Simulation summary

According to transition-state theory on r2SCAN+rVV10, Mo(C6H6)2 adsorbed on a full inhibitor layer of aniline (bound by aniline → C6H6N* + ½ H2; 2.7 per nm²) on bare W(110) surface (1.48 nm² cell) (remark: not checked against measurements; a structure isn't fully relaxed; with estimated vibrations) has an activation energy for molecular desorption from the Arrhenius equation at 250 °C of 0.69 eV, a log10(A_des / s⁻¹) for molecular desorption at 250 °C of 16.4, a 150 °C rate constant for desorption as the intact molecule, as log10(k/s⁻¹) of 8.2, a 250 °C rate constant for desorption as the intact molecule, as log10(k/s⁻¹) of 9.8 and a 350 °C rate constant for desorption as the intact molecule, as log10(k/s⁻¹) of 10.8. According to transition-state theory on HSE06-D3(BJ)//r2SCAN+rVV10, (cyclopentadienyl)trimethoxohafnium adsorbed on a full inhibitor layer of butanethiol (bound by BuSH + OH* → C4H9S* + H2O; 3.3 per nm²) on amorphous HfO2 surface with an OH density of 6.7 nm⁻² (1.19 nm² cell) (remark: not checked against measurements; one patch of a glass that a learned potential made; with estimated vibrations) has an activation energy for molecular desorption from the Arrhenius equation at 250 °C of 0.66 eV, a 150 °C rate constant for desorption as the intact molecule, as log10(k/s⁻¹) of 10.4, a 250 °C rate constant for desorption as the intact molecule, as log10(k/s⁻¹) of 12.0 and a 350 °C rate constant for desorption as the intact molecule, as log10(k/s⁻¹) of 13.0. At the transition-state theory on rev-vdW-DF2//r2SCAN+rVV10 level, tris(methylcyclopentadienyl)yttrium adsorbed on amorphous SiO2 with 4.1 OH per nm² (1.45 nm² cell) (remark: not checked against measurements; one patch of a glass that a learned potential made; the slab has a lower form) shows an activation energy for molecular desorption from the Arrhenius equation at 250 °C of 1.13 eV, a 150 °C rate constant for desorption as the intact molecule, as log10(k/s⁻¹) of 6.0, a 250 °C rate constant for desorption as the intact molecule, as log10(k/s⁻¹) of 8.6, a 350 °C rate constant for desorption as the intact molecule, as log10(k/s⁻¹) of 10.3 and a 450 °C rate constant for desorption as the intact molecule, as log10(k/s⁻¹) of 11.5. At the transition-state theory on r2SCAN+rVV10 level, Mo(CO)6 adsorbed on a full inhibitor layer of 3-hexyne (bound by hexyne → C6H9* + ½ H2; 2.8 per nm²), less one molecule per cell, on bare TiN(100) slab (1.78 nm² cell) (remark: not checked against measurements; with estimated vibrations) shows an activation energy for molecular desorption from the Arrhenius equation at 250 °C of 0.98 eV, a log10(A_des / s⁻¹) for molecular desorption at 250 °C of 18.9, a 150 °C rate constant for desorption as the intact molecule, as log10(k/s⁻¹) of 7.2, a 250 °C rate constant for desorption as the intact molecule, as log10(k/s⁻¹) of 9.4 and a 350 °C rate constant for desorption as the intact molecule, as log10(k/s⁻¹) of 10.9. According to transition-state theory on ωB97M-V//r2SCAN+rVV10, HfCl4 adsorbed on a full inhibitor layer of pinacolborane (bound by HBpin + H* → BC6H12O2* + H2; 1.7 per nm²) on amorphous Si3N4 with 4.3 NH2 and 4.3 NH per nm² (1.16 nm² cell) (remark: not checked against measurements; one patch of a glass that a learned potential made; the slab has a lower form; with estimated vibrations) has an activation energy for molecular desorption from the Arrhenius equation at 250 °C of 1.96 eV, a 150 °C rate constant for desorption as the intact molecule, as log10(k/s⁻¹) of -5.0, a 250 °C rate constant for desorption as the intact molecule, as log10(k/s⁻¹) of -0.5 and a 350 °C rate constant for desorption as the intact molecule, as log10(k/s⁻¹) of 2.5. According to transition-state theory on rev-vdW-DF2//r2SCAN+rVV10, tricarbonyl(1,3-cyclohexadiene)ruthenium adsorbed on a full inhibitor layer of acetylacetone (enol) (bound by Hacac → C5H7O2* + ½ H2; 2.7 per nm²), less one molecule per cell, on bare Cu(111) (1.48 nm² cell) (remark: not checked against measurements; the inhibitors move aside, over an unknown barrier; with estimated vibrations) has an activation energy for molecular desorption from the Arrhenius equation at 250 °C of 0.77 eV, a 150 °C rate constant for desorption as the intact molecule, as log10(k/s⁻¹) of 7.9, a 250 °C rate constant for desorption as the intact molecule, as log10(k/s⁻¹) of 9.7 and a 350 °C rate constant for desorption as the intact molecule, as log10(k/s⁻¹) of 10.9. According to transition-state theory on r2SCAN+rVV10, bis(ethylcyclopentadienyl)ruthenium adsorbed on a full inhibitor layer of 1-hexene (bound by BuCHCH2 → C6H11* + ½ H2; 4.4 per nm²) on bare Ru(0001) surface (1.57 nm² cell) (remark: not checked against measurements; with estimated vibrations) has an activation energy for molecular desorption from the Arrhenius equation at 250 °C of 0.57 eV, a log10(A_des / s⁻¹) for molecular desorption at 250 °C of 18.2, a 150 °C rate constant for desorption as the intact molecule, as log10(k/s⁻¹) of 11.4 and a 250 °C rate constant for desorption as the intact molecule, as log10(k/s⁻¹) of 12.7.